DFT results

crystal  space group  case  functional  remark  result
AlInGa₂Zn₂O₈  Pm  -1.5% [100] uniaxial strain  DFT (PBEsol)  -  ΔE vs. the undeformed cell 1.408 meV per atom; uniaxial tensile stress (negative in compression) -2.584 GPa
GaAsP₂  -  sheet, +1.5% uniaxial strain along the shortest lattice vector, other dimensions fixed  DFT (PBEsol)  -  ΔE vs. the undeformed cell 1.788 meV per atom; in-plane uniaxial stress (+ tensile, − compressive) 1.118 N/m
RuIr3O8  R-3  +1% biaxial strain in the (11-20) plane  MACE-MPA-0 (machine-learned potential)  -  ΔE vs. the undeformed cell 2.799 meV per atom; mean in-plane normal stress in the tension-positive convention 4.370 GPa
Mg₂ZnO₃  P3m1  biaxially strained by -1.6% in the (0001) plane  PET-OMat-S (machine-learned potential)  -  ΔE vs. the undeformed cell 3.915 meV per atom; mean in-plane normal stress in the tension-positive convention -3.306 GPa
Co₃S₄  Fd3̄m  [110], [001] shear strain component = +1.2%  SevenNet-l3i5 (machine-learned potential)  -  ΔE vs. the undeformed cell 0.234 meV per atom; tangential stress 0.438 GPa
Mg₄As₂O₉  P3̄c1  -3.6% (0001) biaxial strain, out-of-plane dimension fixed  HSE06+D3(BJ)  doubtful: it includes the strain energy of another functional's geometry  ΔE vs. the undeformed cell -16.98 meV per atom
Zn3In2S6  P3m1  +1.5% uniaxial strain along [1-100]  PET-OMat-S+D3(BJ) (machine-learned potential)  -  ΔE vs. the undeformed cell 1.119 meV per atom; uniaxial tensile stress (negative in compression) 1.108 GPa
cubic perovskite CsCdF₃  -  +2% (001) biaxial strain, out-of-plane dimension fixed  DFT (PBEsol)  doubtful  ΔE vs. the undeformed cell 5.218 meV per atom
InGaAsSb  Pmm2  +2.4% [100] uniaxial strain  DFT (PBE)  -  ΔE vs. the undeformed cell 3.404 meV per atom; uniaxial tensile stress (negative in compression) 1.519 GPa
Pb₃SnSe₄  P4/mmm  +1.6% [110] uniaxial strain  GFN1-xTB (tight binding)  -  ΔE vs. the undeformed cell 5.576 meV per atom; uniaxial tensile stress (negative in compression) 4.338 GPa
wurtzite CdS  P6₃mc  biaxially strained by -2.4% in the (0001) plane  DFT-LDA  -  ΔE vs. the undeformed cell 8.844 meV per atom; mean in-plane normal stress in the tension-positive convention -2.442 GPa
ScInN₂  Cm  -3.6% strain along [100], no Poisson relaxation  PET-OMAD-S (machine-learned potential)  -  ΔE vs. the undeformed cell 16.36 meV per atom; uniaxial tensile stress (negative in compression) -13.16 GPa
InSb  -  -1% [110] uniaxial strain  DFT (PBE)  -  ΔE vs. the undeformed cell 0.534 meV per atom; uniaxial tensile stress (negative in compression) -0.497 GPa
Fe₃NiB₄  Cm  +1% strain along [100], no Poisson relaxation  MACE-MPA-0 (machine-learned potential)  -  ΔE vs. the undeformed cell 0.756 meV per atom; uniaxial tensile stress (negative in compression) 3.077 GPa
CuFeCoAu  Pmm2  biaxially strained by -1.6% in the (001) plane  EAM (force field)  -  ΔE vs. the undeformed cell 1.499 meV per atom; mean in-plane normal stress in the tension-positive convention -1.063 GPa
TaNb₄N₅  P6̄m2  -1% [112̄0] uniaxial strain  PET-OMat-S (machine-learned potential)  -  ΔE vs. the undeformed cell 1.815 meV per atom; uniaxial tensile stress (negative in compression) -5.307 GPa
Ti₂Se₃S  -  sheet, in-plane εxx = εyy = +4.5%  PBE+rVV10L  -  ΔE vs. the undeformed cell 40.42 meV per atom; average in-plane stress σ2D (+ tensile, − compressive) 3.860 N/m
TaRu  P4/mmm  +2.4% uniaxial strain along [100]  PET-OMAD-S (machine-learned potential)  -  ΔE vs. the undeformed cell 5.094 meV per atom; uniaxial tensile stress (negative in compression) 3.928 GPa
SnSiSe₄  C2  biaxially strained by -4.5% in the (010) plane  DFT (PBEsol)  -  ΔE vs. the undeformed cell 8.263 meV per atom; mean in-plane normal stress in the tension-positive convention -0.932 GPa
TiNbV₂N₄  P3m1  biaxially strained by -4.5% in the (0001) plane  PET-OMat-S (machine-learned potential)  -  ΔE vs. the undeformed cell 77.24 meV per atom; mean in-plane normal stress in the tension-positive convention -4.938 GPa
AgIn  C2/m  +3% biaxial strain in the (001) plane  DFT-LDA  doubtful  ΔE vs. the undeformed cell 9.189 meV per atom
ZrSnSe₄  -  sheet, +2.4% in-plane uniaxial strain perpendicular to the shortest lattice vector, other dimensions fixed  SevenNet-0 (machine-learned potential)  -  ΔE vs. the undeformed cell 2.445 meV per atom; in-plane uniaxial stress (+ tensile, − compressive) 0.760 N/m
CdZnTe2  R3m  +3.38% shear strain between [1-100] and [11-20]  SevenNet-l3i5 (machine-learned potential)  -  ΔE vs. the undeformed cell 2.009 meV per atom; tangential stress 0.579 GPa
tetragonal EuTiO₃  -  biaxially strained by +1.2% in the (001) plane  MACE-MPA-0 (machine-learned potential)  -  ΔE vs. the undeformed cell 3.127 meV per atom; mean in-plane normal stress in the tension-positive convention 3.365 GPa
InGaAl₂N₄  P3m1  +2% (112̄0) biaxial strain, out-of-plane dimension fixed  SevenNet-0 (machine-learned potential)  -  ΔE vs. the undeformed cell 12.21 meV per atom; mean in-plane normal stress in the tension-positive convention 7.696 GPa
ZrMoCoSi₂  I4̄m2  +1% (001) biaxial strain, out-of-plane dimension fixed  MACE-MPA-0 (machine-learned potential)  -  ΔE vs. the undeformed cell 3.381 meV per atom; mean in-plane normal stress in the tension-positive convention 3.470 GPa
WC  Cmcm  -2.4% [100] uniaxial strain  SevenNet-l3i5 (machine-learned potential)  -  ΔE vs. the undeformed cell 7.780 meV per atom; uniaxial tensile stress (negative in compression) -9.788 GPa
O3-NaCoO2  R-3m  +3% uniaxial strain along [1-100], other dimensions held  DFT (PBEsol)  -  ΔE vs. the undeformed cell 7.891 meV per atom; uniaxial tensile stress (negative in compression) 9.247 GPa
In3GaN3As  Amm2  +4.5% shear strain between [001] and [100]  revPBE+D3(BJ)  -  ΔE vs. the undeformed cell 5.544 meV per atom; tangential stress 2.298 GPa
CdGeI₆  -  sheet, in-plane εxx = εyy = +0.8%  DFT (PBEsol)  -  ΔE vs. the undeformed cell 0.411 meV per atom; average in-plane stress σ2D (+ tensile, − compressive) 0.173 N/m
CrGaF5  Immm  +1.5% biaxial strain in the (010) plane  DFT (PBEsol)  doubtful  ΔE vs. the undeformed cell 4.396 meV per atom
Cd4SSe3  Cm  +2% uniaxial strain along [010]  Stillinger-Weber (force field)  -  ΔE vs. the undeformed cell 2.820 meV per atom; uniaxial tensile stress (negative in compression) 1.674 GPa